Compound, Space group, Case, Theory, Remark, Result
CsCl-type RuSi, -, "Nb-for-Si substitution, 1 in 16", r2SCAN+SOC, -, DOS within ~0.4 eV of E_F 0.221 states/eV per atom
Y₆SiS₅, C2/m, -, HISS, -, DOS within ~0.4 eV of E_F 0.310 states/eV per atom
InGa5N5Sb, P3m1, -, PBEsol, -, DOS within ~0.4 eV of E_F 0.111 states/eV per atom
Ti₂W, P3̄m1, "Ta-for-Ti substitution, 1 in 36", r²SCAN, -, DOS within ~0.4 eV of E_F 1.309 states/eV per atom
ordered TiVGe₀.₅Si₀.₅, P4mm, "Zr-for-vanadium substitution, 1 in 8", PBEsol, -, DOS within ~0.4 eV of E_F 0.632 states/eV per atom
Mg₃PtAl₃Ge₂, P6̄2m, "Si-for-Ge substitution, 1 in 6", LAK, doubtful, DOS within ~0.4 eV of E_F 0.222 states/eV per atom
Nb₃Ru, Pm3̄n, "neutral Nb vacancy, 32-atom cell", PBEsol, -, DOS within ~0.4 eV of E_F 0.850 states/eV per atom
Ca8Pt5Au, I-4, "neutral Ca vacancy (site 1 of 2), 28-atom cell", r²SCAN, -, DOS within ~0.4 eV of E_F 0.366 states/eV per atom
Sc3O, P6322, "neutral C interstitial, 24-atom cell", HSE03, -, DOS within ~0.4 eV of E_F 0.864 states/eV per atom
Zr2PdAu3, P4mm, "Ni substituting for Pd, 1 in 4", PBEsol, -, DOS within ~0.4 eV of E_F 0.420 states/eV per atom
Bi₃S₄, R3̄m, "Se-for-S substitution (3-fold site), 1 in 16", rVV10, -, DOS within ~0.4 eV of E_F 0.358 states/eV per atom
Ba4PdZn3, Pmm2, "neutral Pd vacancy, 32-atom cell", r2SCAN+SOC, -, DOS within ~0.4 eV of E_F 0.885 states/eV per atom
Pt₃Cu₂, P4/m, -, HSE06, -, DOS within ~0.4 eV of E_F 0.573 states/eV per atom
CuCN₂, Cmcm, "nanosheet, 2 layers", r²SCAN, doubtful, DOS within ~0.4 eV of E_F 0.198 states/eV per atom
Mg₃Ir₂CuIn₃, P6̄2m, "Cd-for-Mg substitution, 1 in 9", AM05, -, DOS within ~0.4 eV of E_F 0.407 states/eV per atom
TiW₂Mn, F4̄3m, "Cr-for-Mn substitution, 1 in 8", r²SCAN, -, DOS within ~0.4 eV of E_F 0.682 states/eV per atom
Ti₄CuAl₃, P3m1, "Ga-for-Al substitution (next to 9 Al and 3 Cu), 1 in 12", PBEsol, -, DOS within ~0.4 eV of E_F 0.882 states/eV per atom
Ti6CON, P42nm, -, vdW-DF-C09, -, DOS within ~0.4 eV of E_F 0.529 states/eV per atom
infinite-layer LaNiO₂, -, "Al-for-Ni substitution, 1 in 8", PBEsol, -, DOS within ~0.4 eV of E_F 0.196 states/eV per atom; spin polarization P close to the Fermi level -19.98 %; total spin magnetic moment of the cell 1.428 μB; maximum spin magnetic moment on a single atom 0.766 μB
Cm3CdO4, R-3m, "neutral Cd vacancy, 32-atom cell", r²SCAN, doubtful, DOS within ~0.4 eV of E_F 0.267 states/eV per atom; spin polarization P close to the Fermi level -1.01 %
Ta₃V₇Ge₆, P6̄2m, -, HSE03, -, DOS within ~0.4 eV of E_F 0.464 states/eV per atom
MoP₂, Cmc2₁, "Se-for-Mo substitution, 1 in 12", r2SCAN+SOC, -, DOS within ~0.4 eV of E_F 0.174 states/eV per atom
ordered PtS₀.₂₅Se₁.₂₅Te₀.₅, P1, "neutral S antisite on the Pt site (site 4 of 4), 24-atom cell", HSE06, -, DOS within ~0.4 eV of E_F 0.165 states/eV per atom
Ni₆Sb, P4/mmm, "neutral Sb antisite on the Ni site (site 1 of 3), 28-atom cell", r²SCAN, -, DOS within ~0.4 eV of E_F 0.928 states/eV per atom; spin polarization P close to the Fermi level -48.86 %; total spin magnetic moment of the cell 8.707 μB; maximum spin magnetic moment on a single atom 0.701 μB